When LiCu4B10C10N10I5 [P1] (gap: HSE06, wavelength: 589, thickness: 500) is calculated with r2SCAN+rVV10 with independent particles and HSE06's gap, at long wavelengths, the long-wave refractive index by independent particles is 2.48 and the long-wave birefringence by independent particles is 0.892.
When Ti3SnC2 MAX phase [P63/mmc, hexagonal] is calculated with Meep, on r2SCAN, the wire grid's extinction ratio at 248 nm is 30.2 dB and the wire grid's transmittance at 248 nm is 48 %.
We ran r2SCAN+rVV10 on TiP2O7 [Pba2, orthorhombic] and found that its density is 2.78 g/cm³, its energy above competing phases is 116 meV/atom and its cohesive energy is 5.80 eV/atom. In experiments on TiP2O7 (cubic, Pa-3), the density is 3.106 g/cm³ (x-ray data).
When Rb2SnCl2F2 [Pnma, orthorhombic] is calculated with r2SCAN+rVV10, the volume is 26.5 Å³/atom.